r²SCAN+rVV10 predicts that BaIn$_2$Sn$_2$Sb$_2$(01$\bar{1}$5) (#166) has a surface energy per unit area of 0.60 J/m2.
r2SCAN meta-GGA gives Y$_2$Mn$_3$Al(21$\bar{3}$1) (#166) a surface energy per unit area of 1.47 J/m2.
r2SCAN meta-GGA predicts that Co$_4$NiRh(11$\bar{2}$1) (#174) has a surface energy per unit area of 2.42 J/m2.
r2SCAN meta-GGA gives the (331) surface of Ti2NbTc (Fm-3m) a surface energy per unit area of 2.21 J/m2.